Simulation summary

formula  symmetry  system  functional  remark  result
α-quartz SiO$_2$  P3$_2$21  P incorporated on the O sublattice, charge 0, spin 1/2, about C1 symmetry, nucleus: O with 2 Si at 1.62 Å, 2.99 Å from the atom with the most spin  r2SCAN on HSE06 geometries  -  C$_Q$(¹⁷O) -4.87 MHz; spin density integrated over the atom's Voronoi cell 0.023 electrons
BF$_3$ on amorphous InGaZnO$_4$ with 6.9 OH/nm²  -  molecularly adsorbed at 0.86 per nm²  HSE06-D3//r2SCAN+rVV10  not checked against measurements; partly dissociated, with a bond stretched by over 18%; one small patch, and a learned potential made the glass; the surface is metastable, as it has a lower form; a bond of the surface opens  adsorbate binding energy E$_b$ (more negative = stronger binding) -1.71 eV
clean Ru(0001) single-crystal surface  -  ordered monolayer of the thiol C8H18S (R-SH → RS* + ½ H2, R = octyl), 1-molecule cell, 5.29 molecules/nm²  r2SCAN+rVV10 on rev-vdW-DF2 geometries  this kind of calculation missed its lab check; such changes were mostly too negative  ΔΦ -2.44 eV
monoclinic HfO$_2$  -  As incorporated on the O sublattice, charge 0, spin 1/2, on the O site with 3 Hf at a mean 2.08 Å, about C1 symmetry, nucleus: Hf with 6 O at 2.06 to 2.28 Å and 1 As at 2.50 Å, 2.5 Å from the atom with the most spin  PBEsol on HSE06 geometries  this charge is never the stable one; the isotropic part lacks core polarization  ¹⁷⁷Hf isotropic hyperfine parameter a$_{iso}$ 81.9 MHz; ¹⁷⁷Hf anisotropic hyperfine parameter b (A∥ = a + 2b) 8.27 MHz
dissociation of HfCl$_3$(NCO)⁺ into HfCl$_3$ and NCO⁺ in the gas phase  -  -  ωB97M-V//ωB97X-D3(BJ)  not checked against measurements  0 K dissociation energy 6.02 eV